Computed values

crystal  symmetry  case  theory  result
TiVO4(OH)  P21/c  (010) surface  r²SCAN+U+rVV10  surface energy 0.42 J/m2
monoclinic Pt<sub>2</sub>Sb<sub>3</sub>Te  Pm  -  r²SCAN+rVV10  volume 24.1 Å³/atom